Computed values

| compound | case | functional | remark | result |
|---|---|---|---|---|
| clean W(110) surface | reaction [C4H9S]* + SiH2I2 → I* + [C4H9S]SiH2I at a full inhibitor layer of butanethiol (bound by BuSH → C4H9S* + ½ H2; 6.1 per nm²), 1.48 nm² of surface per supercell | rev-vdW-DF2//r2SCAN+rVV10 | not checked against measurements | energy of the separated products relative to the separated reactants 0.37 eV |
| a-SiO2 with an OH site density of 4.1 sites/nm² | reaction CoCp(CO)2 → Co(C5H5)(CO)* + CO (CoCp(CO)2 = dicarbonyl(cyclopentadienyl)cobalt) at a full inhibitor layer of bis(dimethylamino)dimethylsilane (bound by SiMe2(NMe2)2 + H* → SiC4H12N* + C2H7N; 2.1 per nm²), less one molecule per cell,, 1.45 nm² of surface per supercell | r2SCAN+rVV10 | one patch of a glass that a learned potential made; the reference layer relaxed to a lower form; the slab has a lower form | q_B(reacting O, TS) from Bader charge analysis -1.65 e; q_B(reacting Co, TS) from Bader charge analysis 0.77 e; q_B(reacting C, TS) from Bader charge analysis 1.09 e |
| clean Mo(110) surface | MoCl5 adsorbed on a full inhibitor layer of benzoic acid (bound by PhCOOH → C7H5O2* + ½ H2; 2.0 per nm²), 1.54 nm² of surface per supercell | transition-state theory on r2SCAN+rVV10 | not checked against measurements; with estimated vibrations | Arrhenius E_des for intact molecular desorption at 400 °C 2.32 eV; log10 of the pre-exponential factor for molecular desorption in s⁻¹ at 400 °C 18.1; log10 k_des (k_des in s⁻¹) for desorption of the intact molecule at 250 °C -4.3; log10 k_des (k_des in s⁻¹) for desorption of the intact molecule at 400 °C 0.7; log10 k_des (k_des in s⁻¹) for desorption of the intact molecule at 550 °C 3.8 |
| clean Ru(0001) surface | reaction Ru(tmm)(CO)3 → C7H5O3Ru* + H* (by C-H scission; Ru(tmm)(CO)3 = tricarbonyl(trimethylenemethane)ruthenium) at a full inhibitor layer of FC6H4NH2 (bound by FC6H4NH2 → C6H5NF* + ½ H2; 2.5 per nm²), 1.57 nm² of surface per supercell | r2SCAN+rVV10 | not checked against measurements | adsorbed-product state energy with respect to the isolated reactants 0.13 eV |
| amorphous Al2O3 with 7.2 OH per nm², carrying the product of O-H* + RuCp2 → O-Ru(C5H5)* + CpH | reaction Ru(C5H5)* + H2 → RuH* + CpH, 1.11 nm² cell | HSE06-D3(BJ)//r2SCAN+rVV10 | not checked against measurements; one patch of a glass that a learned potential made; the slab has a lower form | adsorbed-product state energy with respect to the isolated reactants 0.29 eV; E(separated products) − E(separated reactants), with the surface annealed 2.98 eV |
| clean Cu(111) surface | reaction Ru(EtCp)(dmpd) → C14H19Ru* + H* (by C-H scission; Ru(EtCp)(dmpd) = (2,4-dimethylpentadienyl)(ethylcyclopentadienyl)ruthenium) at a full inhibitor layer of acetylacetone (enol) (bound by Hacac → C5H7O2* + ½ H2; 2.7 per nm²), less one molecule per cell,, 1.48 nm² periodic slab, gas held at 10 Pa | transition-state theory on rev-vdW-DF2//r2SCAN+rVV10 | not checked against measurements; the inhibitors move aside, over an unknown barrier; with estimated vibrations | activation energy of the reaction from the adsorbed state, from the local Arrhenius slope at 250 °C 1.49 eV; base-10 logarithm of the unimolecular rate constant from the adsorbed state in s⁻¹ at 250 °C -0.3; log10 of the backward rate constant (s⁻¹) at 250 °C 6.2; log10 of the probability of reaction per gas-surface collision at 250 °C -11.3 |
| a-HfO2 with an OH site density of 6.7 sites/nm² | reaction [C4H9S]* + InMe3 → Me* + [C4H9S]InMe2 (InMe3 = trimethylindium) at a full inhibitor layer of butanethiol (bound by BuSH + OH* → C4H9S* + H2O; 3.3 per nm²), 1.19 nm² of surface per supercell | rev-vdW-DF2//r2SCAN+rVV10 | not checked against measurements; from a constrained structure, not a true saddle; one patch of a glass that a learned potential made; the products lie above the transition state | saddle-point energy relative to the isolated reactants 0.11 eV |
| TiN(100) (clean surface) | reaction Mo(cht)(CO)3 → C10H7MoO3* + H* (by C-H scission, on the surface's metal atoms; Mo(cht)(CO)3 = tricarbonyl(cycloheptatriene)molybdenum) at a full inhibitor layer of trimethoxy(propyl)silane (bound by Si(nPr)(OMe)3 → SiC5H13O2* + CH3O*; 1.7 per nm²), less one molecule per cell,, 1.78 nm² periodic slab, gas held at 10 Pa | transition-state theory on r2SCAN+rVV10 | not checked against measurements; assumes that the H is carried off; from a constrained structure, not a true saddle; its electronic state is in doubt; with estimated vibrations | base-10 logarithm of the per-site net rate in s⁻¹ at 150 °C, assuming no competing reactions -9.3; base-10 logarithm of the per-site net rate in s⁻¹ at 250 °C, assuming no competing reactions -5.1; base-10 logarithm of the per-site net rate in s⁻¹ at 350 °C, assuming no competing reactions -2.3 |
| bare Pt(111) | reaction Ru(dmpd)2 → C14H21Ru* + H* (by C-H scission; Ru(dmpd)2 = bis(2,4-dimethylpentadienyl)ruthenium), 1.07 nm² cell, gas at 10 Pa | transition-state theory on rev-vdW-DF2//r2SCAN+rVV10 | this method missed its lab check on sticking probabilities; a higher saddle may lie on the way; assumes that the H is carried off; its electronic state is in doubt; the adsorbed molecule has a nearly broken bond | base-10 logarithm of the per-site net rate in s⁻¹ at 150 °C, assuming no competing reactions 1.3; base-10 logarithm of the per-site net rate in s⁻¹ at 250 °C, assuming no competing reactions 3.6; base-10 logarithm of the per-site net rate in s⁻¹ at 350 °C, assuming no competing reactions 4.1; base-10 logarithm of the per-site net rate in s⁻¹ at 450 °C, assuming no competing reactions 4.1 |
| bare Ge(100), with buckled dimers (p(2×2)) | reaction Si2H6 → SiH3* + SiH3*, 1.28 nm² cell | optB88-vdW//r2SCAN+rVV10 | r2SCAN+rVV10 missed its lab check on barriers; a higher saddle may lie on the way; a lower path may exist; an unconfirmed saddle | activation barrier from the adsorbed state 0.89 eV; saddle-point energy relative to the isolated reactants 0.33 eV |
| unpassivated (111)-oriented CoSi2 with a terminal Si-Co-Si trilayer | reaction MoCl5 → MoCl4* + Cl* at a full inhibitor layer of (dimethylamino)trimethylsilane (bound by SiMe3(NMe2) → SiC5H14N* + H*; 2.7 per nm²), 1.10 nm² periodic slab, gas held at 10 Pa | transition-state theory on rev-vdW-DF2//r2SCAN+rVV10 | not checked against measurements; from a constrained structure, not a true saddle; includes a rearrangement of the surface; other bonds change too; the adsorbed precursor is ionized, so this holds only at about one per cell; the inhibitors move aside, over an unknown barrier; the top may be a constrained point on the way into the layer; with estimated vibrations | activation energy of the reaction from the adsorbed state, from the local Arrhenius slope at 400 °C 0.62 eV; base-10 logarithm of the unimolecular rate constant from the adsorbed state in s⁻¹ at 400 °C 7.0; log10(r_fwd / s⁻¹) per site at 400 °C, reverse reaction neglected 0.8 |
| disordered RuO2 layer on Ru(0001), with 3.8 OH per nm² (a model of ruthenium's native oxide) | reaction O-H* + HfCp2Cl2 → O-Hf(C5H5)2Cl* + HCl (HfCp2Cl2 = dichlorobis(cyclopentadienyl)hafnium), 1.57 nm² of surface per supercell | r2SCAN+rVV10 | one patch of a glass that a learned potential made | length of the Hf-O bond created by the reaction, measured in the product 1.92 angstrom |
| Si0.5Ge0.5(100) with Si–Ge dimers each carrying OH on the Si and H on the Ge, the OH alternating sides along the row | reaction O-H* + MoCl5 → O-MoCl4* + HCl, 1.22 nm² of surface per supercell | HSE06-D3(BJ)//r2SCAN+rVV10 with a CCSD(T) cluster correction | not checked against measurements; one random arrangement of the alloy | adsorbed-product state energy with respect to the isolated reactants -1.47 eV; energy of the separated products relative to the separated reactants -1.17 eV; desorption energy E_des of the gas-phase product 0.30 eV |
| a-Ta2O5 (4.7 OH/nm²) bearing O-MoH(C5H5)2* formed by O-H* + Cp2MoH2 → O-MoH(C5H5)2* + H2 | reaction MoH(C5H5)2* + H2 → MoH2(C5H5)* + CpH, 1.27 nm² periodic slab, gas held at 10 Pa | transition-state theory on rev-vdW-DF2//r2SCAN+rVV10 | not checked against measurements; one patch of a glass that a learned potential made; the precursor's own reaction is doubtful; the slab has a lower form | base-10 logarithm of the per-site net rate in s⁻¹ at 150 °C, assuming no competing reactions -19.9; base-10 logarithm of the per-site net rate in s⁻¹ at 250 °C, assuming no competing reactions -15.6; base-10 logarithm of the per-site net rate in s⁻¹ at 350 °C, assuming no competing reactions -12.7; base-10 logarithm of the per-site net rate in s⁻¹ at 450 °C, assuming no competing reactions -10.6 |
| a-Si3N4 with an areal density of 4.3 per nm² for NH2 and 4.3 per nm² for NH | bis(hexafluoroacetylacetonato)copper adsorbed, 2.33 nm² periodic slab, gas held at 10 Pa | transition-state theory on r2SCAN+rVV10 | not checked against measurements; a lower, reacted state exists; one patch of a glass that a learned potential made; the slab has a lower form | log10 of the equilibrium fractional coverage by the intact molecule at 250 °C, ignoring reactions -0.1 |
| bare TaN(100) (cubic, distorted) | reaction butanal → C4H7O* + H* (by C-H scission, with the H going to the surface's N), 1.54 nm² periodic slab, gas held at 10 Pa | transition-state theory on rev-vdW-DF2//r2SCAN+rVV10 | this method missed its lab check on sticking probabilities; a bond of the adsorbed molecule is much longer than in the gas; its electronic state is in doubt; the ideal slab's distortion is peculiar to this cell; the product can fall back, so it assumes a further step that takes 1 s | base-10 logarithm of the per-site net rate in s⁻¹ at 150 °C, assuming no competing reactions -12.7; base-10 logarithm of the per-site net rate in s⁻¹ at 250 °C, assuming no competing reactions -10.4; base-10 logarithm of the per-site net rate in s⁻¹ at 350 °C, assuming no competing reactions -8.9; base-10 logarithm of the per-site net rate in s⁻¹ at 450 °C, assuming no competing reactions -7.9 |